Calculated properties

Compound  Case  Theory  Remark  C_Q(¹⁷O) [MHz]
amorphous InGaZnO4 (cooled at 3 K/ps)  O atom (bonded to 1 In, 1 Ga and 1 Zn at 1.83 to 2.05 Å), defect-free, quenched sample 3  r2SCAN with semicore states  such values missed their lab check; a learned potential made the glass  5.90